At the TM level, Sc2HfIr3 [P4/mmm] (remark: doubtful: it includes the strain energy of another functional's geometry) shows an E_form of -0.9 eV atom⁻¹.
At the r2SCAN+D4 level, Ba2SrS3 [Immm] (remark: doubtful: it includes the strain energy of another functional's geometry) shows an E_form of -2.5 eV atom⁻¹.
At the BEEF-vdW level, HfZrNb₄Al₈ [P4/mmm, no. 123] shows an E_form of -0.4 eV atom⁻¹.
According to r2SCAN-L, Sn2HgBi2 [P-1] (remark: doubtful: it includes the strain energy of another functional's geometry) has an E_form of 0.1 eV atom⁻¹.